Computed values

rhombohedral C60 polymer (C) (R-3m, no. 166) by r2SCAN+rVV10 -> B/G 1.38, longitudinal speed of sound 7.39 km/s, transverse sound velocity 4.49 km/s, average elastic wave velocity v<sub>m</sub> 4.96 km/s, Debye temperature 688 K, minimum lattice thermal conductivity 2.0 W/m·K; vs experimental value: C (diamond, Fd-3m): longitudinal speed of sound = 18.21 km/s (derived from measured elastic constants), transverse speed of sound = 12300 m/s, Debye temperature = 2240 K (from elastic constants)
AuCaRh (Imma, no. 74) by r2SCAN -> intraband plasma frequency 4.05 eV, rms electron group velocity at E<sub>F</sub> 4.12 ×10⁵ m/s, interconnect figure of merit ρλ 13.8 ×10⁻¹⁶ Ω m², ω<sub>p</sub>,min 3.83 eV, highest plasma frequency ω<sub>p</sub> in any direction 4.46 eV, electrical resistivity times electron mean free path (ρ·λ) for transport along the best axis 12.3 ×10⁻¹⁶ Ω m²
AlInTe<sub>3</sub> (Cc, no. 9) by r2SCAN+rVV10 -> effective electron mass m*<sub>e</sub> (∥ [101]) 0.20 m_e, effective electron mass m*<sub>e</sub> (∥ [10−1]) 0.36 m_e, electron effective mass along b 0.42 m_e
AgNiSc<sub>2</sub> (Fm-3m, no. 225) by r2SCAN -> R(450 nm) 39 %, R(550 nm) 44 %, R(633 nm) 38 %, R(650 nm) 37 %